First-principles data

## AlHF2 on the (110) surface of tungsten
optB88-vdW//rev-vdW-DF2 results
remark: the same calculation in rev-vdW-DF2 missed its lab check
adsorption energy (negative if bound): -2.44 eV
formation energy (against Al(s), HF(g) and H2(g)): -4.94 eV